Simulation summary

* Ba3SnTe (Pnma): r2SCAN bulk modulus 24 GPa
* Tl₂SiTeO₆ (P3̄1c, trigonal): r²SCAN+rVV10 bulk modulus 43 GPa
* SrAl2F8 (Cmmm): r²SCAN+rVV10 bulk modulus 84 GPa
* VSCl (P2₁/m, monoclinic): r²SCAN+rVV10 bulk modulus 35 GPa
* K₂Co(SeO₄)₂·2H₂O (P1̄, triclinic): r²SCAN+U bulk modulus 34 GPa
* B2O2S (Cm): r²SCAN+rVV10 bulk modulus 17 GPa
* Mg₁₂Cd₂Zn₄Ni₃O₂₁ (P3̄m1, trigonal): r²SCAN+U bulk modulus 175 GPa
* tantalum vanadium chromium boride Ta₄V₁₃Cr₃B₁₆ (I4/m, tetragonal): r2SCAN bulk modulus 267 GPa
* molybdenum manganese carbide Mo₉Mn₃C₄ (P6₃/mmc, hexagonal): r2SCAN bulk modulus 186 GPa
* VSb2O4 (P42/mbc): r2SCAN bulk modulus 75 GPa
* CuGa₂AsSe₂ (I4̄m2, tetragonal): r2SCAN bulk modulus 70 GPa
* vanadium nickel germanide V₆NiGe (Pm3̄, cubic): r2SCAN bulk modulus 200 GPa
* Nb3MnZn2C (Fd-3m): PBEsol bulk modulus 189 GPa
* NaFeO3 (R-3): r2SCAN bulk modulus 98 GPa
* rocksaline MgWN₂: r2SCAN bulk modulus 279 GPa
* TiFeRh3ZnGa2 (Pmm2): r2SCAN bulk modulus 189 GPa
* NiCu₃ intermetallic (Pm3̄m, cubic): r2SCAN bulk modulus 179 GPa
* NiBe₂ intermetallic (P4/mmm, tetragonal): r2SCAN bulk modulus 169 GPa
* Ge2O(BO3)2 (Cm): r2SCAN bulk modulus 14 GPa
* calcium titanium vanadium nitride Ca₃Ti₂VN₆ (P2₁/m, monoclinic): r2SCAN bulk modulus 134 GPa
* Rb₄NaGeO₃(NH)(NH₂) (P1̄, triclinic): r2SCAN bulk modulus 21 GPa
* ZrMn2Pd3 (P-3m1): r2SCAN bulk modulus 143 GPa
* Mn₂Co₅Sn intermetallic (P4/mmm, tetragonal): r2SCAN bulk modulus 179 GPa
* Ni₄SbAs₃ (P3̄m1, trigonal): PBEsol bulk modulus 146 GPa
* Ca₂PN₃ (Cmce, orthorhombic): r2SCAN bulk modulus 130 GPa
* cadmium indium tin arsenide CdIn₂SnAs₄ (I4̄2m, tetragonal): r²SCAN+rVV10 bulk modulus 59 GPa
* Sr₅GeSb₂ (Pnma, orthorhombic): r²SCAN+rVV10 bulk modulus 30 GPa
* ClF₆ (Im3̄m, cubic): r2SCAN bulk modulus 13 GPa
* lanthanum molybdenum oxide La₂MoO₆ (P3̄c1, trigonal): r2SCAN bulk modulus 137 GPa
* RbPO₃ (R3m, rhombohedral): r2SCAN bulk modulus 15 GPa
* TiGe₂O₆ (C2/c, monoclinic): r2SCAN bulk modulus 95 GPa
* LiAlCr4O6 (C222): r²SCAN+U bulk modulus 138 GPa